## boundary self-diffusion in fcc Au along the Σ5 (310)[001] STGB
RPBE results
remark: the same calculation in r2SCAN missed its lab check
E_m(V_Au) along [001]: 0.21 eV
E_m^SIA along [001] for Au: 0.23 eV
E_m^SIA along [1-30] for Au: 0.23 eV